Simulation summary

crystal, space group, case, functional, remark, result
orthorhombic GaIn2Mg3As3Se3, #25, -, hybrid DFT (HSE06), -, computed least direct gap 1.30 eV; density 4.34 g/cm³
cubic Y3BiMgSe3 (yttrium bismuth magnesium selenide), #221, -, "r2SCAN+rVV10, for the best-conducting or the mean polarisation", above a zero of ε1 at 1.84 eV that is too damped to count, energy of the lowest plasmon for the best-conducting or the mean polarisation 15.70 eV
hexagonal Tl2Mo4O13 (thallium molybdenum oxide), #173, -, r2SCANh, -, computed band gap 2.8 eV
orthorhombic ZnHgSeS, #24, -, DFT (r2SCAN), -, volume 24 Å³ per atom
rhombohedral SnIrOsTa2Sb, #160, -, r2SCAN+rVV10, -, net moment 0.0 μB per atom
triclinic CaCo6O12 (calcium cobalt oxide), #2, -, r2SCAN+U, -, volume 12 Å³ per atom
orthorhombic ScGaSi (scandium gallium silicide), #63, spin-orbit: if heavy, DFT (r2SCAN), -, "phonon-limited resistivity at 300 K along the best direction in r2SCAN, with any correction for spin-orbit coupling 14.19 μΩ cm; ratio of the highest to the lowest resistivity by direction in r2SCAN, with any correction for spin-orbit coupling 3.25; phonon-limited resistivity at 77 K by Ziman's formula in r2SCAN, with any correction for spin-orbit coupling 4.18 μΩ cm; rise of the phonon-limited resistivity with temperature at 300 K in r2SCAN, with any correction for spin-orbit coupling 0.363 % per K; Drude lifetime of the electrons at 300 K in r2SCAN, with any correction for spin-orbit coupling 6.4 fs; plasma energy in r2SCAN, with any correction for spin-orbit coupling 5.52 eV"
SiTe2O8, P-1, -, "r2SCAN, from the elastic constants", -, longitudinal sound speed of a polycrystal 6.73 km/s; shear sound speed of a polycrystal 4.29 km/s; Debye temperature from the elastic constants 592 K
orthorhombic PaRuGe (protactinium ruthenium germanide), #62, -, DFT (r2SCAN), -, energy of formation -0.7 eV per atom
Tl2MoO4, C2, -, r2SCAN+U, -, shear modulus 10 GPa; Young's modulus 27 GPa
monoclinic LiSnS (lithium tin sulfide), #12, "wavelength: 980, thickness: 1500, diameter: 20, bias: 2, gap: HSE06, bands: hse06", "HSE06, with r2SCAN's spin-orbit correction", -, computed band gap in the photodiode 0.91 eV
tetragonal LiCu2TaS4 (lithium copper tantalum sulfide), #111, temperature: 300, hybrid DFT (HSE06), -, lattice thermal conductivity along c at 300 K by the Boltzmann equation in HSE06 1.89 W/(m K)